DFT-r2SCAN predicts that ScZrCu2 in P4/mmm has a ΔH_f of -0.2 eV/atom. r2SCAN+rVV10 predicts that ZrOTe in P4/nmm has a crystal density of 6.53 g/cc, an energy above the lowest-energy combination of other phases of 21 meV atom⁻¹ and an atomization energy per atom of 6.19 eV/atom. DFT-r2SCAN gives RbAuBr3 in C2/m a crystal density of 5.07 g/cc, an energy above the lowest-energy combination of other phases of -9 meV atom⁻¹ and an atomization energy per atom of 2.62 eV/atom. DFT-r2SCAN gives LaNi4Pt in Cmmm a net magnetization of 0.3 Bohr magnetons per atom. r2SCAN+rVV10 predicts that CsCuBr3 in I4/mcm has a ΔH_f of -1.1 eV/atom. DFT-PBE gives Sr3Ge2N2 in P21/m a net magnetization of 0.0 Bohr magnetons per atom. DFT-r2SCAN predicts that Tl3NbTe4 in I-43m has a crystal density of 6.84 g/cc, an energy above the lowest-energy combination of other phases of 0 meV atom⁻¹ and an atomization energy per atom of 3.14 eV/atom. DFT-r2SCAN gives NaSr2LaTe4 in Pm a net magnetization of 0.0 Bohr magnetons per atom.